Calculated properties

At the transition-state theory on r2SCAN+rVV10 level, trimethoxy(propyl)silane adsorbed on hydroxylated monoclinic ZrO₂(-111) with 4.5 bridging OH nm⁻² (1.33 nm² periodic slab model) (remark: not checked against measurements; includes a rearrangement of the surface) shows an Arrhenius Ea for molecular desorption at 250 °C of 2.16 eV, a base-10 logarithm of the Arrhenius A factor for non-dissociative desorption in s⁻¹ at 250 °C of 23.6, a lg(k_des/s⁻¹), molecular desorption, T = 150 °C of -2.1, a lg(k_des/s⁻¹), molecular desorption, T = 250 °C of 2.8, a lg(k_des/s⁻¹), molecular desorption, T = 350 °C of 6.1 and a lg(k_des/s⁻¹), molecular desorption, T = 450 °C of 8.5.